Computed values

## a bilayer of GaSe-type GaInS2 (S-Ga-In-S from the bottom) on HfSe2 in AbC AccA stacking, sites lettered from the bottom, anions in capitals, strained to a common lattice
rev-vdW-DF2 results
remark: not checked against measurements
VBM energy with the top-side vacuum level set to zero: -6.000 eV
conduction-band minimum (CBM) measured from the upper-surface vacuum level: -5.513 eV

## bilayer of GaSe-type Ga2SSe (Se-Ga-Ga-S from the bottom) on GaS in AbbA BccB stacking, stacking notation starts at the bottom, capitals mark anions, common in-plane lattice imposed on the layers
rev-vdW-DF2 results
remark: not checked against measurements
VBM energy with the top-side vacuum level set to zero: -6.200 eV
conduction-band minimum (CBM) measured from the upper-surface vacuum level: -4.470 eV

## bilayer of GaSe-type GaInSe2 (Se-In-Ga-Se from the bottom) on ZrSe2 in AbC BccB stacking, stacking notation starts at the bottom, capitals mark anions, common in-plane lattice imposed on the layers
rev-vdW-DF2 with spin-orbit coupling results
remark: not checked against measurements
energy of the valence band top at the Gamma point measured from the vacuum level above: -5.484 eV
fraction of the VBM state localized on layer 1 from the bottom: 93 %
fraction of the VBM state localized on layer 2 from the bottom: 7 %
EC(M) − E_vac,top: -5.049 eV
fraction of the CBM probability density in layer 1 from the bottom: 98 %
fraction of the CBM probability density in layer 2 from the bottom: 2 %

## parallel heterobilayer of CdCl2 on HfSe2 with AbC BcA stacking, stacking notation starts at the bottom, capitals mark anions, common in-plane lattice imposed on the layers
rev-vdW-DF2 results
remark: not checked against measurements
VBM energy with the top-side vacuum level set to zero: -5.723 eV
conduction-band minimum (CBM) measured from the upper-surface vacuum level: -5.124 eV

## 2D α-In2Se3-like AlInS2Se with the bottom-to-top atomic sequence S-Al-Se-In-S, top-tetrahedral reversed form strained to the lattice of the bottom-tetrahedral polar form
r2SCAN results
remark: not checked against measurements
VBM energy with the top-side vacuum level set to zero: -5.701 eV
conduction-band minimum (CBM) measured from the upper-surface vacuum level: -3.892 eV

## monolayer In2SSe2 in the α-In2Se3 structure with atomic sequence S–In–Se–In–Se from bottom to top, polar starting point (bottom metal in tetrahedra, top metal in octahedra), relaxed
PBEsol with spin-orbit coupling results
remark: not checked against measurements; another form is lower than the polar one
energy of the valence band top at the Gamma point measured from the vacuum level above: -6.156 eV
zone-center conduction-band minimum (CBM) measured from the upper-surface vacuum level: -5.718 eV

## bilayer of WSiGeN4 (N-Ge-N-W-N-Si-N from the bottom) on WSi2N4 in AbBcBbA BcCaCcB stacking, stacking notation starts at the bottom, capitals mark anions, common in-plane lattice imposed on the layers
HSE06 on r2SCAN+rVV10 geometries results
remark: not checked against measurements
energy of the valence band top at the Gamma point measured from the vacuum level above: -4.763 eV
fraction of the VBM state localized on layer 1 from the bottom: 99 %
fraction of the VBM state localized on layer 2 from the bottom: 1 %
E_CBM(K) − E_vac (top side): -2.977 eV
fraction of the CBM probability density in layer 1 from the bottom: 0.00 %
fraction of the CBM probability density in layer 2 from the bottom: 100 %

## MoSe2, 5 layers, AbA CaC AbA BcB CaC stacking, anion positions in capital letters, lowest atomic plane first
HSE06 on r2SCAN+rVV10 geometries results
remark: not checked against measurements
energy of the valence band top at the Gamma point measured from the vacuum level above: -5.499 eV
fraction of the VBM state localized on layer 1 from the bottom: 1 %
fraction of the VBM state localized on layer 2 from the bottom: 9 %
fraction of the VBM state localized on layer 3 from the bottom: 30 %
fraction of the VBM state localized on layer 4 from the bottom: 44 %
fraction of the VBM state localized on layer 5 from the bottom: 16 %

## antiparallel MgCl2/PtS2 heterobilayer with AbC BaC stacking (MgCl2 on top), stacking notation starts at the bottom, capitals mark anions, common in-plane lattice imposed on the layers
rev-vdW-DF2 results
remark: not checked against measurements
VBM energy with the top-side vacuum level set to zero: -6.393 eV
conduction-band minimum (CBM) measured from the upper-surface vacuum level: -4.674 eV

## bilayer of GaSe-type Ga2SSe (Se-Ga-Ga-S from the bottom) on ZrS2 in AbC BccB stacking, stacking notation starts at the bottom, capitals mark anions, common in-plane lattice imposed on the layers
rev-vdW-DF2 results
remark: not checked against measurements
VBM energy with the top-side vacuum level set to zero: -6.267 eV
conduction-band minimum (CBM) measured from the upper-surface vacuum level: -5.656 eV

## parallel-aligned van der Waals bilayer of WSi2N4 with an AbBcBbA bottom layer and a BcCaCcB top layer, strain: -2% biaxial, stacking order: bottom → top, anions: uppercase
HSE06 on r2SCAN+rVV10 geometries results
remark: not checked against measurements
energy of the valence band top at the Gamma point measured from the vacuum level above: -5.761 eV
fraction of the VBM state localized on layer 1 from the bottom: 86 %
fraction of the VBM state localized on layer 2 from the bottom: 14 %
E_CBM(K) − E_vac (top side): -2.495 eV
fraction of the CBM probability density in layer 1 from the bottom: 0.00 %
fraction of the CBM probability density in layer 2 from the bottom: 100 %

## bilayer of GaSe-type GaInSe2 (Se-Ga-In-Se from the bottom) on SnSe2 in AbC AccA stacking, stacking notation starts at the bottom, capitals mark anions, common in-plane lattice imposed on the layers
HSE06 on r2SCAN+rVV10 geometries results
remark: not checked against measurements
valence band edge Ev relative to the upper vacuum level (at fractional position 0.25 along the line from Γ to K): -6.483 eV
fraction of the VBM state localized on layer 1 from the bottom: 15 %
fraction of the VBM state localized on layer 2 from the bottom: 85 %
EC(M) − E_vac,top: -5.331 eV
fraction of the CBM probability density in layer 1 from the bottom: 97 %
fraction of the CBM probability density in layer 2 from the bottom: 3 %

## parallel bilayer of H-WTe2 on ZrS2 in AbC BcB stacking, stacking notation starts at the bottom, capitals mark anions, common in-plane lattice imposed on the layers
HSE06 on r2SCAN+rVV10 geometries results
remark: not checked against measurements; rough, as the gap is nearly or fully closed
VBM at K relative to the vacuum level above: -5.070 eV
fraction of the VBM state localized on layer 1 from the bottom: 0.00 %
fraction of the VBM state localized on layer 2 from the bottom: 100 %
EC(M) − E_vac,top: -5.056 eV
fraction of the CBM probability density in layer 1 from the bottom: 98 %
fraction of the CBM probability density in layer 2 from the bottom: 2 %

## AbC/AbC-stacked ZrSSe over ZrSe2 (S, Zr and Se planes from the bottom up), stacking notation starts at the bottom, capitals mark anions, common in-plane lattice imposed on the layers
HSE06 on r2SCAN+rVV10 geometries results
remark: not checked against measurements
energy of the valence band top at the Gamma point measured from the vacuum level above: -6.167 eV
fraction of the VBM state localized on layer 1 from the bottom: 99 %
fraction of the VBM state localized on layer 2 from the bottom: 1 %
EC(M) − E_vac,top: -5.099 eV
fraction of the CBM probability density in layer 1 from the bottom: 83 %
fraction of the CBM probability density in layer 2 from the bottom: 17 %

## ZrS2/CuInP2Se6 heterostructure (monolayer on polar monolayer), (√3×√3)R30° on (1×1), polar layer strained to fit, with ZrS2 on its Cu-bearing face and its dipole pointing toward that face
rev-vdW-DF2 results
remark: not checked against measurements; rough, as the gap is nearly or fully closed
VBM energy with the top-side vacuum level set to zero: -5.639 eV
conduction-band minimum (CBM) measured from the upper-surface vacuum level: -5.494 eV